Calculated properties

- Sn3S2Se4 in #156, neutral selenium vacancy (V(Se)) (site 4 of 4), 36-atom cell, from the pure elements: PBE+D3(BJ) (remark: doubtful) formation enthalpy 1.31 eV
- Ge3Si in #156, neutral germanium vacancy (V(Ge)) (site 4 of 9), 36-atom cell, Ge-rich: r2SCAN meta-GGA (remark: doubtful: it includes the strain energy of another functional's geometry) formation enthalpy 3.15 eV
- CdHg2S3 in #156, neutral sulfur interstitial (S(i)), 24-atom cell, from the pure elements: revPBE (remark: doubtful: it includes the strain energy of another functional's geometry) formation enthalpy 2.01 eV
- Cd3SSeTe in #156, neutral tellurium vacancy (V(Te)) (site 2 of 2), 36-atom cell, from the pure elements: r2SCAN meta-GGA formation enthalpy 2.27 eV